r2SCAN predicts that Li4Pu3S8 in R-3m has a net magnetic moment μ of 0.80 Bohr magnetons per atom.
r2SCAN gives Ba6AgAu2P in R3 a net magnetic moment μ of 0.00 Bohr magnetons per atom.
r²SCAN+rVV10 predicts that Ba3Pd in Imm2 has a net magnetic moment μ of 0.01 Bohr magnetons per atom.
r2SCAN predicts that Na3MnH6 in Fm-3m has a net magnetic moment μ of 0.20 Bohr magnetons per atom.
r2SCAN predicts that Ce(BH4)3 in Fm-3c has a net magnetic moment μ of 0.00 Bohr magnetons per atom.
r2SCAN gives Ba4In2O in P-1 a net magnetic moment μ of 0.00 Bohr magnetons per atom.
r2SCAN predicts that Cs2KNp2O7 in P21 has a net magnetic moment μ of 0.00 Bohr magnetons per atom.
r²SCAN+rVV10 predicts that Ca5SbP2 in I4/mcm has a net magnetic moment μ of 0.00 Bohr magnetons per atom.
r²SCAN+rVV10 gives Rb2LiAmCl6 in Fm-3m a net magnetic moment μ of 0.60 Bohr magnetons per atom.
r2SCAN gives Ca3La4Co2 in C2/m a net magnetic moment μ of 0.00 Bohr magnetons per atom.
r2SCAN gives Ca5Al in C2/m a net magnetic moment μ of 0.00 Bohr magnetons per atom.
r2SCAN gives K2Os(OH)6 in P-1 a net magnetic moment μ of 0.00 Bohr magnetons per atom.
r²SCAN+rVV10 predicts that Li(O2)4 in R-3m has a net magnetic moment μ of 0.33 Bohr magnetons per atom.
r2SCAN predicts that SrCa3 in C2/m has a net magnetic moment μ of 0.00 Bohr magnetons per atom.
r2SCAN gives Ba3Pd6Al2 in Im-3m a net magnetic moment μ of 0.00 Bohr magnetons per atom.
r²SCAN+rVV10 predicts that Ba8PtS3I4 in R-3m has a net magnetic moment μ of 0.00 Bohr magnetons per atom.